First-principles data

## Ca2Mg2Cu in #166
HSE06 results
density of states within about 0.2 eV of the Fermi level: 0.415 states/eV per atom

## V4AuSiB2 in Amm2
MACE-MPA-0 (machine-learned potential) results
volume: 12.5 Å³ per atom

## Fe5Pt4Ni7 in #47
GAM results
remark: doubtful: it includes the strain energy of another functional's geometry
formation energy: -0.15 eV per atom

## Ti5V7(10-10) surface in #164, thickness t = 8.6 Å
PBEsol results
work function: 4.12 eV